DFT results

We ran r2SCAN meta-GGA on an O atom (bonded to 1 In and 2 Ga; to 2 In and 2 Ga without the defect; 2.60 Å from the defect) at an O vacancy holding two H (charge 0; as two H on metals; the missing O was bonded to 1 In, 1 Ga and 1 Zn; nearest metals Ga at 1.8 Å, Zn at 1.9 Å, In at 2.2 Å, Ga at 3.2 Å and Ga at 3.5 Å) in non-crystalline In–Ga–Zn oxide with [In]:[Ga]:[Zn] = 3:2:1 (remark: such values missed their lab check; a learned potential made the glass) and found that its quadrupole coupling C_Q of ¹⁷O is 4.32 MHz and its field-gradient asymmetry η is 0.60.